Simulation summary

Compound & Symmetry & Functional & Remark & Maximum zone-center phonon frequency (no LO-TO splitting) [cm⁻¹] \\
\hline
SnNb$_{2}$ & #194 & DFT-PBEsol & without LO-TO splitting & 243 \\
Fe$_{3}$Se & #63 & DFT-HSE06 & doubtful: the run may have ended in a false, metastable or unconverged electronic or spin state; without LO-TO splitting & 281 \\
Mg$_{2}$CaGe$_{2}$ & #139 & PET-OMat-S (machine-learned potential) & without LO-TO splitting & 278 \\
CoRuTa & #194 & PET-OMat-S (machine-learned potential) & without LO-TO splitting & 244 \\